{"formula": "AuSi (201) surface", "sg": "#62", "xc": "r2SCAN+rVV10", "remark": "perhaps lowered by a distortion", "specific surface energy [J m-2]": 0.9}
{"formula": "In₂SnBr₆ (022̄1) surface", "sg": "#146", "xc": "r2SCAN+rVV10", "specific surface energy [J m-2]": 0.2}
{"formula": "Hf2CuGe4", "sg": "Cmcm", "case": "(061) surface", "xc": "r2SCAN", "specific surface energy [J m-2]": 1.4}
{"formula": "SrZr₅O₁₁ (121̄) surface", "sg": "#14", "xc": "r2SCAN", "specific surface energy [J m-2]": 1.1}
{"formula": "CaHf₃N₄ (100) surface", "sg": "#139", "xc": "r2SCAN+rVV10", "specific surface energy [J m-2]": 1.6}
{"formula": "TiCuAl (111) surface", "sg": "#38", "xc": "r2SCAN", "specific surface energy [J m-2]": 2.0}
{"formula": "Ca₂Mg₁₂Pt₇ (101̄1) surface", "sg": "#174", "xc": "r2SCAN", "specific surface energy [J m-2]": 1.1}
{"formula": "Ba2AgTe4", "sg": "P-4m2", "case": "(113) surface", "xc": "r2SCAN", "specific surface energy [J m-2]": 0.3}